First-principles data

## HfZrTiGeO8 (space group I-4, no. 82)
r2SCAN results
remark: doubtful: it includes the strain energy of another functional's geometry
E_mix (ref. HfZrTi2O8 and HfZrGe2O8, both I-4): -7.792 meV/atom